Calculated properties

formula, symmetry, case, method, remark, result, observed
galena (PbS), Fm-3m, -, DFT-PBE, -, Poisson's ratio νH in the Hill approximation 0.260; longitudinal wave speed cL in a polycrystal 3.570 km s⁻¹; aggregate shear-wave velocity VS 2.034 km s⁻¹; θD from the mean sound velocity 224.1 K, "Poisson's ratio 0.28 (300 K, ultrasonic pulse-echo), longitudinal speed of sound 3.77 km/s (galena, mean value for mineral), transverse speed of sound 1.91 km/s (NaCl type), Debye temperature 227 K (cubic, single crystal)"
W2MoO9, P-3m1, [0001] axis strained uniaxially by +1.6%, DFT-PBEsol, -, "ΔE vs. the undeformed cell 1.926 meV/atom; uniaxial stress (+ tensile, − compressive) 3.010 GPa", -
SrSnN2, P4/nmm, -, DFT (r2SCAN), -, theoretical smallest valence-to-conduction band gap at the same k-point 1.239 eV, -
cubic CaTiO3, -, -, DFT-PBE, doubtful, mh* (harmonic average over directions) 1.152 m_e, -
WMo3Te8, P-6m2, [11-20] axis strained uniaxially by -2%, rVV10, -, theoretical energy band gap 0.68 eV, -
MoRu2Co, P-6m2, -, DFT-PBE, -, net spin moment 0.37 μ_B/atom, -
KAlHf2O6, Amm2, -, r²SCAN0, -, theoretical energy band gap 5.53 eV, -
CsCl-type CsI, Pm-3m, -, GW (G0W0@PBE), -, theoretical energy band gap 5.81 eV, band gap 6.4 eV
IrRh2NiAl4, Pmm2, -, DFT (LDA), doubtful: it includes the strain energy of another functional's geometry, ΔHf -0.96 eV/atom, -
Zr6NbN7, R-3m, biaxially strained by -0.5% in the (0001) plane, MACE-MPA-0 (machine-learned potential), -, ΔE vs. the undeformed cell 0.710 meV/atom; direction-averaged in-plane stress σip (positive for tension) -1.891 GPa, -
Hg6S5Se, P-4m2, lattice parameters set to Cd6S5Se values, Stillinger-Weber (force field), -, compression modulus 68 GPa, -
Zr2SeTe3, P3m1, biaxially strained by +1% in the (0001) plane, DFT (LDA), -, cell volume per atom 27.4 Å3/atom, -
Sr5Cr2VO10, I4mm, -, DFT (r2SCAN), -, "theoretical band gap on the k-point mesh, which may exceed the true gap (0 if below 0.1 eV) 0.00 eV", -
Li2Pt7Pd7, Cm, "(010) plane strained biaxially by +1.6%, remaining dimensions unchanged", AM05, -, theoretical energy band gap 0.00 eV, -
Fe4O3S3, R32, at a pressure of 5 GPa, DFT-PBE, not the ground state, net spin moment 0.40 μ_B/atom, -
TaTi3Se8, P-3m1, -, DFT (LDA), -, density of states within about 0.4 eV of the Fermi energy 0.387 states/eV per atom, -
GeC, Pm, -, DFT-PBE, -, cell volume per atom 12.8 Å3/atom, -
HfSn3Se8, Pm-3m, at a pressure of 8 GPa, rSCAN, -, density of states within about 0.4 eV of the Fermi energy 0.626 states/eV per atom, -
CrNbS2O10, P4, "under uniaxial strain of +3% in the [100] direction, other dimensions fixed", DFT-PBEsol, doubtful, density of states within about 0.4 eV of the Fermi energy 0.268 states/eV per atom; near-EF spin polarization 50.46 %, -
InGaSe2, P-6m2, biaxially strained by +1.6% in the (0001) plane, PBE+D3(BJ), -, ΔE vs. the undeformed cell 3.543 meV/atom; direction-averaged in-plane stress σip (positive for tension) 1.354 GPa, -
ScIn3O6, P-3m1, -, DFT-PBEsol, -, a-axis length 3.494 Å; unit-cell parameter c 12.33 Å; ρ 6.181 g cm⁻³; average nearest-neighbor distance 2.111 Å, -
YSi2TaO8, I-4m2, shear strain of +1.5% between the [001] and [110] directions, DFT-PBEsol, -, static dielectric constant 12.6, -
K2SnCl6, Fm-3m, [110] axis strained uniaxially by -1.2%, hybrid DFT (HSE06), -, theoretical smallest valence-to-conduction band gap at the same k-point 3.580 eV, -
EuMoBC, Pnma, -, PBE+U, -, a-axis length 5.809 Å; b-axis lattice constant 4.086 Å; unit-cell parameter c 10.49 Å, -